K6SrO4 (#186) by r²SCAN => VB1–VB2 splitting 0.00 eV
MgNi3Si6 (#166) by r²SCAN => ε2 at 3 eV excluding the intraband (Drude) term 19, ε2 at 5 eV excluding the intraband (Drude) term 10
CsMnCr(CN)6 (#216) by r²SCAN => Curie point temperature 111 K, MFA critical temperature Tc 152 K, paramagnetic Curie–Weiss temperature -135 K, magnon energy bandwidth 27 meV, magnon stiffness constant D 377 meV Å², exchange stiffness constant 0.96 pJ/m [measured: Curie temperature 90 K]
PdAg3Zn6 (P21/m) by r²SCAN => n(Pd 4d) per atom summed over filled states 9.6, centre of gravity of the occupied Pd 4d states with respect to the Fermi energy -3.45 eV, n(Ag 4d) per atom summed over filled states 9.9, centre of gravity of the occupied Ag 4d states with respect to the Fermi energy -5.45 eV, n(Zn 3d) per atom summed over filled states 10, centre of gravity of the occupied Zn 3d states with respect to the Fermi energy -7.80 eV